At the rVV10 level, Cu replacing Si (CuSi) in orthorhombic SiSe₂ (on 1 of 12 sublattice sites) shows a net spin moment of the cell of 1 μB and a largest spin moment on one atom of 0.168 μB.

According to PET-MAD-S 1.6 (machine-learned potential), Rb4ZnP2 (R-3m) has a bulk modulus of 16 GPa.

At the r²SCAN+SOC level, Ba substituting for Rb in RbGaPH (P3m1) (1 in 9) shows a calculated widest gap near the Fermi level of 1.661 eV and a calculated gap between filled and empty levels of 0.000 eV.

At the r²SCAN+SOC level, the Pd₂Au₂Al (101) surface (I4/mmm, No. 139) (film 8.6 angstroms in thickness) shows a work function of 4.55 eV.

At the r²SCAN+rVV10 level, rubidium replacing potassium in HfK2H6 (P-62m) (substituted fraction x = 1/12) (remark: doubtful: it includes the strain energy of another functional's geometry) shows a substitution energy of 0.19 eV.

At the rVV10 level, an atomically thin sheet of Y₂CI₂ (R-3m, No. 166) (number of layers: 1) shows a cleavage energy of 0.32 J/m2.

At the PET-OMat-S (machine-learned potential) level, Ni replacing Pd (NiPd) in ZrPdAl₅ (P4/mmm, No. 123) (on 1 of 4 sublattice sites) shows a substitution energy of 0.30 eV.

At the HSE12s level, the ordered Cd₀.₂Hg₀.₈S₀.₂Se₀.₈ (010) surface (Imm2, No. 44) (film 8.6 angstroms in thickness) (remark: doubtful: it includes the strain energy of another functional's geometry) shows a surface energy of 0.20 J/m2.

According to r²SCAN, CsKAgSb (P2₁/m, No. 11) has a lattice constant a of 6.467 Å, a lattice constant b of 6.428 Å and a lattice constant c of 7.647 Å.

At the LDA level, neutral antisite Sr on the Mg sublattice (SrMg) in SrMg₂Rh₂ (P4/mbm, No. 127) (supercell size: 30 atoms) shows a density of states within about 0.4 eV of the Fermi level of 0.463 states/eV per atom.

At the r²SCAN level, the neutral O vacancy (VO) (2-fold site) in KBiO₃ (Pn-3, No. 201) (60-site supercell, all Δμ = 0 relative to the elemental phases) shows a defect formation energy of 1.94 eV.

At the PET-OMAD-S (machine-learned potential) level, Hf₂PtAu (P2₁/m, No. 11) shows a bulk modulus of 163 GPa.

At the PBEsol level, YPt₂B₂C (I4/mmm, No. 139) shows a density of states within about 0.4 eV of the Fermi level of 0.313 states/eV per atom.

According to GAM, S substituting for I (site 1 of 2) in CuFeBr2I2 (P1) (1 in 8) has a net spin moment of the cell of 0.999 μB and a largest spin moment on one atom of 3.609 μB.

At the PBEsol level, the orthorhombic LaYO₃ (100) surface (film 12.1 angstroms in thickness) shows a calculated smallest direct gap of 3.319 eV.

According to r²SCAN+SOC, the neutral Hf vacancy (VHf) in ordered Hf₀.₅Zr₀.₅NbN₂ (P3m1, No. 156) (32-site supercell, all Δμ = 0 relative to the elemental phases) has a defect formation energy of 2.86 eV.